Simulation summary

Within BEEF-vdW, RhPd3 [Pm-3m] is found to have a density of states within about 0.4 eV of the Fermi level of 1.805 states/eV per atom. Within DFT-r2SCAN, the Mn2PAs (100) surface [Pmn2_1] (9.7 Å thick layer) is found to have a calculated band gap of 0.00 eV. Within DFT-PBEsol, MgHgTeSe [Pm] is found to have a bulk modulus of 43 GPa. A W_Nb center in ZrNbRuC [P-6m2] (1 of 8 replaced) was studied in r2SCAN+SOC, where its density of states within about 0.4 eV of the Fermi level equals 0.598 states/eV per atom.